First-principles data

r2SCAN predicts that the (100) surface of mercury thallium chloride HgTlCl (P4/nmm, No. 129) (t_film = 6.5 Å) has a nearest-neighbor distance averaged over all atoms of 3.017 Å, a height difference between the highest and lowest nuclei in the film of 4.875 Å and a shortest nearest-neighbor distance of 2.760 Å.

r2SCAN gives the (110) surface of calcium hafnium oxide Ca₂Hf₃O₈ (C2/m, No. 12) (t_film = 5.5 Å) a nearest-neighbor distance averaged over all atoms of 2.008 Å, a height difference between the highest and lowest nuclei in the film of 4.362 Å and a shortest nearest-neighbor distance of 1.861 Å.

HSE06 predicts that YSeF(101̄0) (P6₃/mmc, No. 194) (t_film = 7.0 Å) has a nearest-neighbor distance averaged over all atoms of 2.411 Å, a height difference between the highest and lowest nuclei in the film of 7.545 Å and a shortest nearest-neighbor distance of 1.958 Å.

r2SCAN gives the (001) surface of TiNb2 (Cmcm) (11.9 Å film) a nearest-neighbor distance averaged over all atoms of 2.707 Å, a height difference between the highest and lowest nuclei in the film of 9.581 Å and a shortest nearest-neighbor distance of 2.638 Å.

r2SCAN gives KPF₆(112̄0) (R3̄, No. 148) (t_film = 11.0 Å) a nearest-neighbor distance averaged over all atoms of 1.764 Å, a height difference between the highest and lowest nuclei in the film of 9.661 Å and a shortest nearest-neighbor distance of 1.601 Å.

r2SCAN predicts that the (101) surface of CaTaIr (P4/nmm) (3.7 Å film) has a nearest-neighbor distance averaged over all atoms of 2.588 Å, a height difference between the highest and lowest nuclei in the film of 2.785 Å and a shortest nearest-neighbor distance of 2.349 Å.

r2SCAN+rVV10 predicts that a two-dimensional crystal of niobium chromium selenide NbCr₂Se₆ (C2/m, No. 12) (1 ML) has a nearest-neighbor distance averaged over all atoms of 2.508 Å, a vertical distance between the top and bottom atoms of 3.224 Å, a unit cell dimension a of 3.498 Å and a b-axis length of 17.98 Å.

r2SCAN gives Ga₂AsSb(100) (P2₁, No. 4) (t_film = 3.8 Å) a nearest-neighbor distance averaged over all atoms of 2.536 Å, a height difference between the highest and lowest nuclei in the film of 2.808 Å and a shortest nearest-neighbor distance of 2.469 Å.

PBEsol gives the (001) surface of calcium iron nitride Ca₃FeN₃ (Cmcm, No. 63) (t_film = 7.4 Å) a nearest-neighbor distance averaged over all atoms of 2.008 Å, a height difference between the highest and lowest nuclei in the film of 4.963 Å and a shortest nearest-neighbor distance of 1.739 Å.

PBEsol gives intermetallic CoAl₅(112̄0) (P3̄m1, No. 164) (t_film = 8.4 Å) a nearest-neighbor distance averaged over all atoms of 2.555 Å, a height difference between the highest and lowest nuclei in the film of 6.980 Å and a shortest nearest-neighbor distance of 2.299 Å.

r2SCAN predicts that intermetallic Ca₈PtIn₂(001) (C2/m, No. 12) (t_film = 20.2 Å) has a nearest-neighbor distance averaged over all atoms of 3.062 Å, a height difference between the highest and lowest nuclei in the film of 18.87 Å and a shortest nearest-neighbor distance of 2.811 Å.

r2SCAN gives CuClI(100) (P1̄, No. 2) (t_film = 16.2 Å) a nearest-neighbor distance averaged over all atoms of 2.361 Å, a height difference between the highest and lowest nuclei in the film of 15.28 Å and a shortest nearest-neighbor distance of 2.225 Å.

r2SCAN gives the (100) surface of Ti2Ni2CuAl5 (P4/mbm) (8.7 Å film) a nearest-neighbor distance averaged over all atoms of 2.434 Å, a height difference between the highest and lowest nuclei in the film of 7.809 Å and a shortest nearest-neighbor distance of 2.306 Å.

r2SCAN predicts that CdGeO₃(001) (C2/c, No. 15) (t_film = 7.9 Å) has a nearest-neighbor distance averaged over all atoms of 1.831 Å, a height difference between the highest and lowest nuclei in the film of 6.813 Å and a shortest nearest-neighbor distance of 1.696 Å.

r2SCAN predicts that Y₃Pt₂PdIn₂Sn(010) (Amm2, No. 38) (t_film = 19.9 Å) has a nearest-neighbor distance averaged over all atoms of 2.837 Å, a height difference between the highest and lowest nuclei in the film of 18.26 Å and a shortest nearest-neighbor distance of 2.724 Å.

r2SCAN gives Cd₅S₄Se(112̄0) (R3̄m, No. 166) (t_film = 7.7 Å) a nearest-neighbor distance averaged over all atoms of 2.570 Å, a height difference between the highest and lowest nuclei in the film of 6.434 Å and a shortest nearest-neighbor distance of 2.536 Å.

r2SCAN predicts that the (110) surface of RuCrP2 (Pmc21) (8.1 Å film) has a nearest-neighbor distance averaged over all atoms of 2.324 Å, a height difference between the highest and lowest nuclei in the film of 7.493 Å and a shortest nearest-neighbor distance of 2.242 Å.

HSE06 predicts that MgLaNO(100) (Pca2₁, No. 29) (t_film = 5.7 Å) has a nearest-neighbor distance averaged over all atoms of 2.053 Å, a height difference between the highest and lowest nuclei in the film of 4.085 Å and a shortest nearest-neighbor distance of 1.890 Å.

PBEsol predicts that the (100) surface of YbFe2Ge2 (I4/mmm) (7.7 Å film) has a nearest-neighbor distance averaged over all atoms of 2.449 Å, a height difference between the highest and lowest nuclei in the film of 6.303 Å and a shortest nearest-neighbor distance of 2.304 Å.

r2SCAN+rVV10 gives a two-dimensional crystal of Pb₂SBr₂ (Cmcm, No. 63) (1 ML) a nearest-neighbor distance averaged over all atoms of 2.879 Å, a vertical distance between the top and bottom atoms of 4.914 Å, a unit cell dimension a of 4.127 Å and a b-axis length of 11.38 Å.

HSE06 predicts that the (110) surface of In2GeTe (I-42d) (6.8 Å film) has a nearest-neighbor distance averaged over all atoms of 2.710 Å, a height difference between the highest and lowest nuclei in the film of 5.785 Å and a shortest nearest-neighbor distance of 2.631 Å.

r2SCAN predicts that intermetallic CaGa₄(010) (C2/m, No. 12) (t_film = 6.1 Å) has a nearest-neighbor distance averaged over all atoms of 2.611 Å, a height difference between the highest and lowest nuclei in the film of 4.989 Å and a shortest nearest-neighbor distance of 2.443 Å.

PBEsol predicts that a (010) film of Cs2Se (about 10 Å thick, with Tl for the outermost Cs) has a nearest-neighbor distance averaged over all atoms of 3.070 Å, a vertical distance between the top and bottom atoms of 7.244 Å and a nearest-neighbour distance from a substitution site to the rest of the slab of 2.879 Å.

HSE06 predicts that the (100) surface of magnesium cadmium zinc oxide MgCdZn₂O₄ (I4̄m2, No. 119) (t_film = 8.8 Å) has a nearest-neighbor distance averaged over all atoms of 2.096 Å, a height difference between the highest and lowest nuclei in the film of 6.985 Å and a shortest nearest-neighbor distance of 2.023 Å.

HSE06 predicts that Cd₂SeTe(010) (Cm, No. 8) (t_film = 6.7 Å) has a nearest-neighbor distance averaged over all atoms of 2.662 Å, a height difference between the highest and lowest nuclei in the film of 4.989 Å and a shortest nearest-neighbor distance of 2.578 Å.

r2SCAN predicts that intermetallic Mg₂HfZn₃(110) (P4/mmm, No. 123) (t_film = 8.9 Å) has a nearest-neighbor distance averaged over all atoms of 2.773 Å, a height difference between the highest and lowest nuclei in the film of 7.367 Å and a shortest nearest-neighbor distance of 2.750 Å.

r2SCAN predicts that intermetallic La₃RhAl₃Sn₂(101̄0) (P6̄2m, No. 189) (t_film = 19.3 Å) has a nearest-neighbor distance averaged over all atoms of 2.852 Å, a height difference between the highest and lowest nuclei in the film of 17.96 Å and a shortest nearest-neighbor distance of 2.662 Å.

r2SCAN gives the (010) surface of BaAs3 (P21/c) (7.8 Å film) a nearest-neighbor distance averaged over all atoms of 2.639 Å, a height difference between the highest and lowest nuclei in the film of 7.544 Å and a shortest nearest-neighbor distance of 2.379 Å.

r2SCAN+D3(BJ) predicts that a sheet of Bi2Sb4Se4Te5 (Cm) (2 layers) has a nearest-neighbor distance averaged over all atoms of 2.891 Å, a vertical distance between the top and bottom atoms of 17.67 Å and a mean spacing of neighbouring layers of 10.15 Å.

r2SCAN predicts that intermetallic Pt₄CuGa(100) (C2/m, No. 12) (t_film = 11.0 Å) has a nearest-neighbor distance averaged over all atoms of 2.594 Å, a height difference between the highest and lowest nuclei in the film of 8.896 Å and a shortest nearest-neighbor distance of 2.564 Å.

r2SCAN predicts that intermetallic NiCu₂Al₂(010) (Cm, No. 8) (t_film = 5.3 Å) has a nearest-neighbor distance averaged over all atoms of 2.457 Å, a height difference between the highest and lowest nuclei in the film of 3.515 Å and a shortest nearest-neighbor distance of 2.413 Å.

HSE06 gives B₂CS(110) (I4̄2d, No. 122) (t_film = 5.8 Å) a nearest-neighbor distance averaged over all atoms of 1.607 Å, a height difference between the highest and lowest nuclei in the film of 4.810 Å and a shortest nearest-neighbor distance of 1.478 Å.